ML SnTe (structure type: SnS) (at +4% strain along the armchair axis with the other axis held, uniform polarization reversal at fixed lattice, at the transition state) was studied in r²SCAN+rVV10 (remark: not checked against measurements), where its shortest Sn-Te distance (Sn with 5 neighbors) equals 2.88 Å and its longest Sn-Te distance (Sn with 5 neighbors) equals 3.45 Å.